r2SCAN-L gives ThCr2Si2-type SrCo2Si2 (I4/mmm) (remark: doubtful: it includes the strain energy of another functional's geometry) an enthalpy of formation of -0.49 eV per atom.

PBEsol gives Ba3STe2 (P-3m1) (remark: without LO-TO splitting) an ω_max(Γ) of 183 cm^-1.

PBEsol gives MgSnP2O8 (C2/m) a volume of 11.5 Å³/atom.

MACE-MPA-0 (machine-learned potential) gives Ca2La2CuAgP4 (Cm) a bulk modulus B0 of 49 GPa.